Computed values

Task: estimate the PBEsol on HSE06 geometries result for the complex formed by a boron substitutional on aluminum and a boron substitutional on aluminum in wurtzite AlN (charge +1, spin 1/2, about C1 symmetry, nucleus: Al with 4 N at 1.88 to 1.93 Å, 4.29 Å from the atom with the most spin) (remark: the isotropic part lacks core polarization).
Answer: isotropic ²⁷Al hyperfine coupling a 17.0 MHz and axial ²⁷Al hyperfine coupling b (A∥ = a + 2b) 3.55 MHz

Q: What does r²SCAN give for an O atom (bonded to 2 In and 1 Ga; 3.48 Å from the defect) at an O vacancy (charge 0; the missing O was bonded to 2 Ga and 1 Zn; nearest metals Ga at 1.5 Å, Ga at 1.6 Å, Zn at 2.2 Å, Zn at 3.6 Å and Zn at 3.6 Å) in amorphous 1:4:1 indium-gallium-zinc oxide (remark: not checked against measurements; a learned potential made the glass; with the core hole its sign may differ)?
A: The initial-state O 1s binding-energy shift (relative to its element's mean in the defect-free film) is 0.29 eV and the initial-state O 1s binding-energy shift (relative to the same atom without the defect) is 0.06 eV.

Task: estimate the HSE06 (relaxed in HSE06) result for a substitutional chlorine impurity (Cl_O) in an amorphous oxide of In and Ga in the atomic ratio 1:5 (remark: a learned potential made the glass; not checked against measurements; the sites that gave a value needn't be typical).
Answer: standard deviation over sites of the Fermi level, counted upwards from the conduction band minimum, at which the ion takes two electrons and parts into a neutral O vacancy and a distant ion (charge +1) 0.30 eV

Task: estimate the HSE06//r2SCAN+rVV10 result for the removal of one surface atom as ZrBr4(g) on rearranged, initially bare m-ZrO2(001) slab with O replaced at an areal density of 2.8 nm⁻² by 2 Br per O (surface area of 1.07 nm² per cell) (remark: not checked against measurements; a rebuilt layer, which a real surface needn't reach; an upper bound).
Answer: removal energy (at the easiest site found, with any ligands taken from the surface) 2.90 eV

Task: estimate the r²SCAN result for hydrogen at the Σ3 (111) coherent twin boundary with a [1-10] tilt axis in fcc iridium (interstitial occupancy, solute areal density of 3.12×10¹⁴ cm⁻²) (remark: the solute's site lies off the boundary plane).
Answer: shortest H-Ir distance 1.96 Å, Bader charge of the H solute -0.04 e and expansion normal to the boundary, relative to the clean one 0.05 Å

Q: What does HSE give for an O vacancy with added 2 H near the interface of SiO2 on Si(001) (model 2) (0.2 Å into the amorphous SiO2 from interface 1) (remark: one site in one model)?
A: The net spin moment (charge state 0) is 0.00 μB.

Q: What does r²SCAN give for substitutional germanium on an tantalum site in a-TaC (site average) (remark: a learned potential made the glass)?
A: The Bader charge of Ge is 0.42 e, the Bader volume of Ge is 15.1 Å³, the magnetic moment of Ge is 0 μB and the distance from Ge to its nearest atom is 2.03 Å.

Task: estimate the r2SCAN on HSE06 geometries result for the complex formed by a titanium substitutional on hafnium and an oxygen self-interstitial in monoclinic HfO2 in P2_1/c (charge -1, spin 1/2, about C1 symmetry, nucleus: Hf with 8 O at 2.05 to 2.33 Å, 2.12 Å from the atom with the most spin) (remark: this charge is never the stable one).
Answer: net spin on the atom (in its Voronoi cell) -0.014 electrons

Q: What does r²SCAN give for an O atom (bonded to 4 In; 3.90 Å from the defect) at an O vacancy (charge +2; the missing O was bonded to 4 In; nearest metals In at 2.3 Å, In at 2.7 Å, In at 2.7 Å, In at 2.8 Å and In at 3.4 Å) in amorphous oxide of In and Zn in the atomic ratio 5:1 (remark: not checked against measurements; a learned potential made the glass; without the cell's charged background, about 0.2 eV higher per unit of positive charge; with the core hole its sign may differ)?
A: The initial-state O 1s binding-energy shift (relative to its element's mean in the defect-free film) is 0.02 eV and the initial-state O 1s binding-energy shift (relative to the same atom without the defect) is 0.05 eV.

Task: estimate the r2SCAN+rVV10 on rev-vdW-DF2 geometries result for an ordered monolayer of the thiol C12H23F3S (R-SH → RS* + ½ H2, R = 12,12,12-trifluorododecyl) on (111) face of bare silver (molecular coverage 3.97 nm⁻², 2 per periodic cell) (remark: not checked against measurements; without the metal adatoms that real thiolates bind).
Answer: reaction energy per molecule (from the uncoated surface and the gas, negative if favourable) -1.89 eV

Task: estimate the transition-state theory on r2SCAN+rVV10 result for one H2O molecule in La2Si2O7 (amorphous) (remark: not checked against measurements; a learned potential made the glass; may hold only below about 10^-4 Pa; for the intact gas, which may also react with the glass; uncertain by an order of magnitude or more; a real film may be far more permeable; in some cells what the saddle joins is unconfirmed, or the barrier is only a lower bound for its path, or a lower path may be missing).
Answer: log10 of the permeability in mol/(m s Pa) (dilute gas, 25 °C, median over 5 cells) -29.5

Q: What does HSE give for a regular Si-Si bond near the SiO2/strained-Si0.75Ge0.25(001) interface (lattice-matched in plane to Si) (1.6 Å into the Si0.75Ge0.25 from interface 1, total charge 0, reaction: Si-Si + H2S → Si-SH + H-Si) (remark: one path at one site in one model; an end point may not be fully relaxed; more than one step, with one saddle converged; the products have a lower arrangement; not checked against measurements)?
A: The reverse barrier is 1.08 eV.

Q: What does r²SCAN give for an O atom (neighbours Ga at 1.96 Å (which has 4 O), In at 2.07 Å (5 O), In at 2.08 Å (5 O); 3.62 Å from the defect) at interstitial H (charge -1; as H on metal; nearest metals Ga at 1.7 Å, In at 2.3 Å, Ga at 2.9 Å, Ga at 3.2 Å and In at 3.3 Å) in amorphous oxide of In and Ga in the atomic ratio 3:1 (remark: such values missed their lab check; a learned potential made the glass; usually not the lowest form at this charge; the sign means little, as η is near 1)?
A: The quadrupole coupling C_Q of ¹⁷O is -3.25 MHz and the field-gradient asymmetry η is 0.98.

Q: What does HSE give for F on O's site next to a vacancy of O in MgO in Fm-3m (in the lowest form on its migration path) (remark: the pair may not be bound; not checked against measurements)?
A: The lowest principal value of the elastic dipole (positive if it expands the crystal) (charge +3, Fermi level at the valence band top) is 8.7 eV, the middle principal value of the elastic dipole (positive if it expands the crystal) (charge +3, Fermi level at the valence band top) is 11.6 eV and the highest principal value of the elastic dipole (positive if it expands the crystal) (charge +3, Fermi level at the valence band top) is 11.6 eV.

Q: What does rev-vdW-DF2//r2SCAN+rVV10 give for the reaction O-Fe(C5H5)* + NH3 → O-Fe(NH2)* + CpH (co-reactant's ligand exchange; following O-H* + FeCp2 → O-Fe(C5H5)* + CpH; the grafted Fe is bonded to one O and one OH of the surface) on hydroxylated α-cristobalite SiO2(101) with 4.9 single silanols per nm² (A = 1.63 nm² per surface cell) (remark: r2SCAN+rVV10 missed its lab check on barriers; a lower path may exist)?
A: The activation barrier (from the adsorbed state) is 1.45 eV, the transition-state energy (relative to the separated reactants) is 0.58 eV, the reverse barrier (from the adsorbed products) is 0.97 eV and the overall barrier (largest rise from any state to a later one, desorption included) is 1.50 eV.

Q: What does RPBE//rev-vdW-DF2 give for the reaction Al(N(CH3)2)(hfac)* → Al(hfac)* + N(CH3)2* on Al/Cu-terminated θ-CuAl2(101) (hfac: hexafluoroacetylacetonate) (remark: this method puts whole depositions too far uphill)?
A: The reaction energy (each species adsorbed separately) is 0.54 eV.